{"compound": "Li2 Pb1 Sn1", "space_group": "No. 216", "method": "DFT (PBEsol)", "remark": "doubtful: the cell is unstable against strain in DFT", "elastic constant C11 [GPa]": 21.31, "elastic constant C12 [GPa]": 42.61, "elastic constant C44 [GPa]": 3.23}